Calculated properties

Crystal & Space group & Theory & Formation enthalpy [eV atom⁻¹] & measured \\
\hline
trigonal Ta₂S₃ & P-31m & DFT-r2SCAN & -1.19 & - \\
orthorhombic FeSbF₈ & Cmme & DFT-PBE & -2.19 & - \\
hexagonal Bi₃Ba₅ & P6₃/mcm & DFT-r2SCAN & -1.15 & - \\
tetragonal Cu₅Ir₄W & P4/mmm & DFT-PBE & -0.12 & - \\
monoclinic Se₃Br₂ & C2/m & rev-vdW-DF2 & 0.05 & - \\
rhombohedral NbEr₅Ba₁₄O₂₄ & R-3 & DFT-HSE06 & -2.96 & - \\
hexagonal HgO & P6₃/mmc & r²SCAN+rVV10 & -0.23 & HgO (Pnma): formation enthalpy = -0.4705 eV/atom (298 K) \\
orthorhombic SrBa₂Cl₆ & Immm & DFT-r2SCAN & -2.91 & - \\
tetragonal Os₃Ge₄As₃ & I4mm & DFT-r2SCAN & -0.08 & - \\
Nb4Co5Ni2Ga4 & I-42m & DFT-r2SCAN & -0.33 & - \\
orthorhombic HgLu₂F₈ & Cmcm & DFT-HSE06 & -3.44 & - \\
Ca2InTaO6 & I4/m & DFT-r2SCAN & -2.91 & - \\
orthorhombic FeMo₂B₂ & Immm & DFT-r2SCAN & -0.41 & - \\
trigonal Sn₂AlCuEu₂ & P3m1 & r²SCAN+rVV10 & -0.56 & - \\
Cs13Fe2O5 & P321 & DFT-r2SCAN & -0.89 & - \\
Cl2·H2O & P21 & r²SCAN+D4 & -0.68 & - \\